DFT results

Formula & Space group & Case & Theory & Remark & Result \\
\hline
tetragonal Ga$_{2}$Co$_{2}$LaB & P4/mmm, No. 123 & - & HSE & - & atomic volume 15.3 Å^3/atom \\
rhombohedral ordered Mg$_{0.4}$Cd$_{0.6}$S$_{0.6}$Se$_{0.4}$ & R3m, No. 160 & ε$_{biax}$ = +3% in the (0001) plane, all other strains zero & HSE & - & theoretical minimum direct energy gap 1.879 eV; strain energy 17.16 meV/atom; mean in-plane stress (negative in compression) 3.352 GPa \\
monoclinic ordered In$_{0.5}$Ga$_{0.25}$Al$_{0.25}$P$_{0.75}$Sb$_{0.25}$ & Cm, No. 8 & (001)-plane biaxial strain: -1% & r²SCAN & - & atomic volume 24.8 Å^3/atom \\
monoclinic Sn$_{3}$Pb$_{2}$MgTe$_{6}$ & C2/m, No. 12 & - & HSE & doubtful: it includes the strain energy of another functional's geometry & formation enthalpy -0.43 eV atom⁻¹ \\
rhombohedral Zn$_{4}$BeSSe$_{4}$ & R3m, No. 160 & - & HSE & - & formation enthalpy -0.88 eV atom⁻¹ \\
trigonal Sn$_{3}$S$_{2}$Se$_{4}$ & P$\bar{3}$m1, No. 164 & (0001)-plane biaxial strain: +1.5% & r²SCAN+rVV10 & - & atomic volume 25.6 Å^3/atom \\
rhombohedral ordered CdS$_{0.25}$Se$_{0.25}$Te$_{0.5}$ & R3m, No. 160 & (0001)-plane biaxial strain: -1% & HSE & - & theoretical minimum direct energy gap 0.866 eV; strain energy 1.564 meV/atom; mean in-plane stress (negative in compression) -0.812 GPa \\
ScAlN2 & R-3m & at 16 GPa & HSE & - & theoretical minimum direct energy gap 3.788 eV \\